* Ti7SnO16 (P1): r²SCANh volume per atom 10.9 Å³ per atom
* Al9Co2 (P21/c), (111)-oriented surface, without spin polarization: r²SCAN surface energy γ 1.39 J m-2
* HoPdAl (P-62m): r²SCAN volumetric mass density 8.48 g/cm^3, formation energy ΔE_cp relative to the most competing phases 14 meV atom⁻¹, electronic density of states at the Fermi level N(E_F) 0.62 per eV per atom
* Al4ScLa (R-3m), (0001)-oriented surface: r²SCAN+rVV10 surface energy γ 1.28 J m-2
* calcite-type GaBO3, (10-14)-oriented surface: r²SCAN+rVV10 semi-local DFT electron affinity (EA) 3.40 eV, semi-local DFT ionization potential (IP) 8.51 eV
* Ge3TeSe2 (P-3m1): PBEsol volume per atom 24.7 Å³ per atom
* BeHf3N (Cmcm), (130)-oriented surface: r²SCAN surface energy γ 2.08 J m-2
* Cs3CoN6O12 (Fm-3): r²SCAN+rVV10 magnetic moment 0.00 μ_B/atom